Task: estimate the r²SCAN+U result for Cs$_2$RbCrO$_4$ in C2.
Answer: electron density-of-states effective mass 8.4 m0, effective density of states in the conduction band at 300 K 6.1e+20 per cm³, energy offset of the next same-spin conduction band 0.85 eV, energy of the opposite-spin conduction band minimum above the CBM 0.83 eV, effective mass of holes 8.1 m0 and DOS effective mass m*$_{DOS}$ (holes) 4.1 m0

Task: estimate the r²SCAN+rVV10 result for MgI$_2$·8H$_2$O in Cmce.
Answer: electron density-of-states effective mass 0.41 m0, effective density of states in the conduction band at 300 K 6.5e+18 per cm³, gap to the next-higher conduction band 1.48 eV, effective mass of holes 2.9 m0, DOS effective mass m*$_{DOS}$ (holes) 2.9 m0 and N$_v$ at 300 K 1.2e+20 per cm³